Computed values

- CH$_{3}$C(CH)CH$_{3}$(ads) on Mo$_{5}$Si$_{3}$(110) with Si termination: RPBE//rev-vdW-DF2 (remark: the same calculation in rev-vdW-DF2 missed its lab check) formation energy (against CH4(g) and H2(g)) 3.96 eV